DFT results

compound & space group & system & theory & result \\
\hline
HfZr2Se6 & I4/mmm & - & MACE-MPA-0 (machine-learned potential) & elastic stiffness c11 82.47 GPa; elastic stiffness c12 93.72 GPa; elastic stiffness c13 61.91 GPa; elastic stiffness c33 112.7 GPa; elastic stiffness c44 -5.09 GPa \\
BTaSi$_2$ & R3m, #160 & P = 8 GPa & DFT (PBE) & density of states N(E) averaged over approximately E$_F$ ± 0.2 eV 0.368 states/eV per atom; Fermi velocity averaged over the Fermi surface 5.889 10⁵ m/s \\
MnFeNi$_6$ & P4/mmm, #123 & - & MACE-MPA-0 (machine-learned potential) & elastic stiffness c44 129.6 GPa \\
CdZn$_3$Se$_4$ & Pmm2, #25 & ε$_{biax}$ = +3.6% in the (100) plane & PBE+D3 & harmonic average of the effective mass of holes over crystal directions 0.165 m0 \\